At the HSE level, Ga-site Mn in β-Ga₂O₃ [No. 12] (most favourable atomic arrangement for each defect charge) (remark: the supercell may bias an open shell's anisotropy; not checked against measurements) shows a change in formation energy at a hydrostatic volume change of -1.5% (charge -1, Fermi level at the valence band top) of 122 meV, a change in formation energy at a hydrostatic volume change of +1.5% (charge -1, Fermi level at the valence band top) of -122 meV, a change in formation energy at -2% biaxial strain in the (001) plane (charge -1, Fermi level at the valence band top) of 234 meV, a change in formation energy at +2% biaxial strain in the (001) plane (charge -1, Fermi level at the valence band top) of -363 meV, a change in formation energy at -1% strain under uniaxial stress along [100] (charge -1, Fermi level at the valence band top) of 28 meV and a change in formation energy at +1% strain under uniaxial stress along [100] (charge -1, Fermi level at the valence band top) of -31 meV.